With optB88-vdW//rev-vdW-DF2, we obtain for H2O adsorbed on Mo(321) precovered with 7.2 Cl per nm² (1.11 nm² cell) (remark: the same calculation in rev-vdW-DF2 missed its lab check on clean surfaces) an adsorption energy (negative if bound) of -0.69 eV and a change in adsorption energy from the clean surface (positive if weaker) of 0.16 eV. With PBEsol, we obtain for the [011] step on the (100) surface of Pt (platinum) (Fm3̄m) (obtained from the unreconstructed stepped (7 1̄ 1) surface with single-layer steps and 9.7 Å terraces) a lowering of the step energy by relaxation (per period) of 198 meV, a number of missing neighbours per period (within 3.32 Å, beyond the terraces') of 1, a step period of 2.77 Å and a step height of 1.96 Å. With HSE06-D3(BJ)//r²SCAN+rVV10, we obtain for the reaction Mg* + 2 Cl* + 2 H2O(g) → Mg vacancy + Mg(OH)2(g) + 2 HCl(g) at a top Mg atom (originally bonded to 5 Cl) on MgCl₂(101̄4) surface (in-plane supercell area: 1.56 nm2) (remark: r2SCAN+rVV10 missed its lab check on which materials etch) an overall reaction energy per atom removed of 5.33 eV. With HSE06, we obtain for a germanium dopant on a phosphorus site in GaAl₃P₄ (P4̄3m) (ordered phase of the alloy) (remark: not checked against measurements) a zero phonon line (electron capture at charge 0) of 1.58 eV, a relaxation energy (electron capture at charge 0) of 0.35 eV, a mean phonon energy (electron capture at charge 0) of 40 meV, a lower bound on the Huang Rhys factor (electron capture at charge 0) of 8.9, a classical barrier to nonradiative capture (electron capture at charge 0) of 1.06 eV and an emission peak if radiative (electron capture at charge 0) of 1.22 eV. With PBE0-D3(BJ) on r²SCAN+rVV10 geometries, we obtain for the reaction Sn-O + HF → Sn-F + H-O of one molecule with one Sn-O bond in amorphous ZnSnO3 (at one 2.03 Å bond picked for a low product, with the attacked Sn bonded to 5 O, and the leaving O to 3 Sn at angles of 114° and 144° to the bond) (remark: a learned potential made the glass; the molecule splits at another bond first; the attacked bond doesn't fully break) a calculated gap of the cell at Γ (in the product) of 3.30 eV. With HSE06-D3(BJ) on r²SCAN+rVV10 geometries, we obtain for an isolated Br atom on free-standing pristine single-layer 1H-MoS₂ (remark: r2SCAN+rVV10 missed the one such barrier measured; bonds of the sheet break open; new bonds form within the sheet; the top may be in a higher spin state; the atom probably desorbs more easily than it passes; partly strain, at r2SCAN+rVV10's lattice constant) a barrier to pass through the sheet from where it lands of 8.21 eV. With RPBE//r²SCAN+rVV10, we obtain for the reaction HF(g) → HF(surface, split or whole) on GaN(101̄0) with 2.0 × 10¹⁴ HF cm⁻² adsorbed, terminated by one F on each top Ga and one H on each top N (in-plane supercell area: 0.99 nm2) (remark: not checked against measurements) a mean reaction energy (from zero up to this coverage) of -0.19 eV and a mean reaction energy (from 1.0 per nm² up to this coverage) of -0.19 eV. With RPBE//rev-vdW-DF2, we obtain for Cl transfer to the surface (CoCl₂* → CoCl* + Cl*) on the Si-terminated CoSi₂(111) slab with a preadsorbed I layer of 6.3 atoms nm⁻² (periodic surface cell of 1.12 square nanometres) (remark: the layer has a lower arrangement that the search missed; the saddle has no imaginary mode on a rigid slab; counts from the reactant's rearranged layer; the top may be too high, as its layer is in a higher form than the reactant's) a reverse activation barrier from the separately adsorbed products of 1.45 eV, an energy of the transition state relative to the gas-phase reactant of 0.06 eV and an energy of the transition state less that on the clean surface, both relative to the gas of 2.12 eV. Calculations on Li on Ta's site in Ta3N5 (Cmcm) (on the 4c site with 6 N neighbours at a mean 2.08 Å) with r²SCAN with HSE06 band edges (remark: a charge may not be stable; a further charge may be stable) yield a lowest stable charge of -4 e. Calculations on a complex of a zirconium dopant on a hafnium site and an yttrium dopant on a hafnium site in ferroelectric orthorhombic hafnium(IV) oxide (charge +1, spin 1, about C1 symmetry, nucleus: O with 3 Hf at 2.06 to 2.30 Å and 1 O at 2.31 Å, 2.81 Å from the atom with the most spin) with HSE06 (remark: the electron may be partly the host's own) yield an isotropic ¹⁷O hyperfine coupling a of -23.0 MHz, an axial ¹⁷O hyperfine coupling b (A∥ = a + 2b) of -28.7 MHz, a quadrupole coupling eQVzz/h of ¹⁷O of -5.96 MHz, a field-gradient asymmetry η of 0.37, a net spin on the atom (in its Voronoi cell) of 0.353 electrons and a net s spin on the atom (in its PAW sphere) of 0.008 electrons. Calculations on a complex of a chlorine dopant on an oxygen site and a beryllium dopant on a gallium site in beta-gallium sesquioxide (C2/m) (charge +1, spin 1/2, on the Ga site with 4 O at a mean 1.84 Å and the O site with 3 Ga at a mean 1.91 Å, about C1 symmetry, nucleus: Ga with 6 O at 1.91 to 2.10 Å, 2.1 Å from the atom with the most spin) with DD-PBE0 on HSE06 geometries (remark: the isotropic part lacks core polarization) yield an isotropic ⁶⁹Ga hyperfine coupling a of -32.8 MHz and an axial ⁶⁹Ga hyperfine coupling b (A∥ = a + 2b) of -0.41 MHz. Calculations on the reaction Ti(CH3NCH2)(N(CH3)2)Cl2* → Ti(N(CH3)2)Cl2* + CH3NCH2* on Si/Ti-terminated Ti5Si3(0001) with RPBE//rev-vdW-DF2 (remark: the program warned about an electronic state) yield an activation barrier from the adsorbed reactant of 0.06 eV. With r²SCAN+rVV10//rev-vdW-DF2, we obtain for H transfer to the surface (SiH₃N(CH₃)₂* → SiH₂N(CH₃)₂* + H*) on the Si-terminated Mo₃Si(110) slab with a preadsorbed O layer of 16.3 atoms nm⁻² (periodic surface cell of 1.35 square nanometres) (remark: the same calculation in rev-vdW-DF2 missed its lab check on clean surfaces' barriers; the surface itself rearranges; the layer rearranges into a lower form than its reference; it may split as it lands; counts from the reactant's rearranged layer; the top may be too high, as its layer is in a higher form than the reactant's; the search may have missed a lower arrangement of the layer; may include a further rebuilding of the surface) an activation barrier from the adsorbed reactant of 1.37 eV. With r²SCAN+rVV10, we obtain for a single Cu adatom at an A step (with a square microfacet) of Re(0001) (remark: this method missed its lab check on metal adatoms) an adsorption energy at the step's foot, from the free atom (negative if bound) of -4.486 eV. Calculations on a complex of an oxygen-site vacancy and a hafnium dopant on a germanium site in hexagonal germanium(IV) oxide (charge state +2) with r2SCAN yield a Bader charge of O (one atom 4.9 Å from the defect's centre) of -1.29 e, a Bader charge of O (one atom 5.0 Å from the defect's centre) of -1.31 e, a Bader charge of Ge (one atom 5.9 Å from the defect's centre) of 2.50 e and a Bader charge of Ge (one atom 6.0 Å from the defect's centre) of 2.50 e. Calculations on a free-standing (001) slab of monoclinic (P21/c) Hf₀.₅Zr₀.₅O₂ with 6 cation layers (Hf and Zr in alternate planes, 2×1 cell, bare, doped with 1 Y for Hf and 1 interstitial H per 53 Å² cell, dopants in the outermost cation layer at the face with the lower vacuum level before doping) with r²SCAN+rVV10 (remark: not checked against measurements; the k-mesh can miss a band edge) yield an ionisation energy (face with the higher vacuum level before doping) of 8.11 eV, an ionisation energy (face with the lower vacuum level before doping) of 6.91 eV, an electron affinity (face with the higher vacuum level before doping) of 3.75 eV, an electron affinity (face with the lower vacuum level before doping) of 2.55 eV and a calculated band gap (counting any surface states) of 4.37 eV. With PBEsol, we obtain for the band of the symmetric Hf-Cl stretch of Cl bonded to Hf (one mode per cell) at the reacting site after the step Zn-O-H* + HfCl4 → Zn-O-HfCl3* + HCl (earlier: ZnMe2 binds at O-H and loses Me as CH4, then H2O replaces the grafted group's Me with OH, releasing CH4) on (101) surface of α-cristobalite SiO₂ with 4.9 Q³ silanols/nm² (slab model with a cell area of 1.6 nm²) (remark: not checked against measurements; the product may have lower forms; less sure, as it couples to atoms that were held) an infrared intensity (per cell, field normal to the surface) of 0.4 km/mol. With r2SCAN, we obtain for a complex of a phosphorus-site vacancy and a beryllium dopant on an indium site in InP (indium monophosphide) (charge state 0) (remark: the vacancy's electrons may be shared out unevenly) a Bader charge of P (mean over 3 atoms 2.8 Å from the defect's centre) of -1.15 e, a Bader charge of In (mean over 2 atoms 3.1 Å from the defect's centre) of 0.57 e, a Bader charge of In (one atom 3.6 Å from the defect's centre) of 0.73 e, a Bader charge of In (mean over 2 atoms 4.1 Å from the defect's centre) of 0.82 e, a Bader charge of P (mean over 2 atoms 4.2 Å from the defect's centre) of -0.81 e and a Bader charge of P (mean over 4 atoms 4.4 Å from the defect's centre) of -0.81 e. With PBEsol on rescaled RPBE geometries, we obtain for an interstitial chlorine atom in Fe (elemental iron) (Im3̄m) (FM, most stable site, μ_Cl from Cl₂ gas) (remark: not checked against measurements; the small cell strains the interstitial, raising its energy) a solution energy (without zero-point energy) of 4.64 eV and a solution energy (with zero-point energy from RPBE) of 4.69 eV. With HSE06, we obtain for polar orthorhombic (Pca21) ZrO2 with Sr on 6.25% of the cation sites and Ta on 12.5% of the cation sites (stress-free, one quasi-random Zr26Ta4Sr2O64 cell) a mean static permittivity (at fixed strain) of 29.3, a static permittivity along the long axis a (at fixed strain) of 22.1, a static permittivity along b (at fixed strain) of 33.2 and a static permittivity along the polar axis c (at fixed strain) of 32.6. Calculations on the band of the Al-O stretch of O bonded to Al and two Zn (one mode per cell) at the reacting site after the step AlMe2* → AlMe* + Me* (earlier: AlMe3 monomer dissociates at its bond to Me) on adsorbate-free amorphous InGaZnO₄ (slab model with a cell area of 1.2 nm²) with rev-vdW-DF2 (remark: one small patch, and a learned potential made the glass; the product may have lower forms) yield a mean length of the stretching bonds of 1.738 Å. Calculations on a complex of a nitrogen interstitial and a boron dopant on an aluminum site in AlN (aluminium nitride) (charge +2, spin 1/2, about Cs symmetry, nucleus: N with 2 N at 1.40 to 1.41 Å and 1 B at 1.45 Å, part of the defect and with the most spin) with DD-PBE0 on HSE06 geometries yield an isotropic ¹⁴N hyperfine coupling a of 38.4 MHz, an axial ¹⁴N hyperfine coupling b (A∥ = a + 2b) of 34.8 MHz, a quadrupole coupling eQVzz/h of ¹⁴N of 4.07 MHz and a net spin on the atom (in its Voronoi cell) of 0.556 electrons. Calculations on a complex of an interstitial hydrogen atom and a zirconium dopant on a lanthanum site in hexagonal lanthanum sesquioxide (charge -2, atom: O with 5 La at 2.47 to 2.80 Å, 3.4 Å from the defect) with PBEsol ΔSCF on r²SCAN geometries (remark: such values missed their lab check) yield a core-level O 1s binding-energy shift (relative to the same site in the perfect crystal) of -0.38 eV and a core-level O 1s binding-energy shift (relative to the mean over O's sites in the perfect crystal) of -0.63 eV. With PBEsol, we obtain for mode I cleavage on (001) in FePt (iron platinum) (P4/mmm) (CuAu-type (L1_0), complementary Fe and Pt terminations, layers 1.86 Å apart before cleavage) a rigid separation energy (at a rigid opening of 0.15 Å) of 0.142 J/m², a rigid separation energy (at a rigid opening of 0.3 Å) of 0.490 J/m², a rigid separation energy (at a rigid opening of 0.45 Å) of 0.958 J/m², a rigid separation energy (at a rigid opening of 0.6 Å) of 1.477 J/m², a rigid separation energy (at a rigid opening of 0.8 Å) of 2.171 J/m² and a rigid separation energy (at a rigid opening of 1.05 Å) of 2.954 J/m².